## Au2 La1 P2 Sr1 [P-3m1, #164], -2.4% axial strain in the [11-20] direction
PBEsol results
volume: 21.9 Å³/atom